Q: What does HISS give for Se1 Te2 [P6₃mc, no. 186] (at p = 6 GPa)?
A: The computed Eg (direct) is 0.578 eV.

Task: estimate the optB88-vdW result for Ca1 F6 Sr2 [Immm, no. 71] (remark: doubtful).
Answer: hole conductivity effective mass (directional harmonic mean) 2.442 m_0

Task: estimate the DFT-r2SCAN result for Ca1 S1 Sb1 Y1 [R3m, no. 160].
Answer: cell volume per atom 27 Å^3/atom

Q: What does DFT-PBEsol give for F4 In1 K1 Tl2 [Pm, no. 6]?
A: The cell volume per atom is 20 Å^3/atom.

Q: What does SevenNet-l3i5 (machine-learned potential) give for W3V [Cmmm]?
A: The enthalpy of formation is -0.1 eV atom⁻¹.

Task: estimate the r²SCAN+SOC result for In3 P2 [P3̄m1, no. 164] (remark: doubtful).
Answer: near-Fermi-level density of states (DOS, window half-width ≈ 0.2 eV) 0.336 states/eV per atom

Task: estimate the r²SCAN0 result for Al4 As5 Ga1 [I4̄m2, no. 119].
Answer: computed E_gap 2.9 eV

Q: What does optPBE-vdW give for Si4 Ta3 [I4/mmm, no. 139]?
A: The enthalpy of formation is -0.2 eV atom⁻¹.